HSE06 gives MgSnF6 (R-3) a calculated VBM–CBM gap of 7.8 eV.
r²SCAN predicts that Ni4Ir3 (I4/mmm) has a bulk modulus of 258 GPa.
r²SCAN+U gives a (10-12)-oriented VMg$_2$O$_3$ surface (#164) an ionization potential (IP) of 2.2 eV.
r²SCAN gives a (010)-oriented Ti$_5$Sb surface (#12) an E$_{surf}$ of 1.5 J/m².